Calculated properties

* Sn2CdPbTeSe3 (Pmm2, #25): r²SCAN (remark: doubtful) average DOS within approximately ±0.4 eV of the Fermi level 0.080 states/eV per atom